DFT results

At the HSE06 ΔSCF on r²SCAN+rVV10 geometries level, a C atom (in C7H9Ru; bonded to 3 H and C) of the adsorbed product of the step O-H* + Ru(EtCp)(dmpd) → O-Ru(EtCp)* + Hdmpd (dmpd = 2,4-dimethylpentadienyl) on α-cristobalite SiO2(101) slab with single (Q3) silanols at a coverage of 4.9 nm⁻² (adsorbed at a surface density of 0.61 × 10¹⁴ per cm²) (remark: its lab check passed, but had no case like this; the product may have lower forms) shows a C 1s binding energy (referenced to the vacuum level of the adsorbate-free surface, calibrated to one measured line) of 290.19 eV.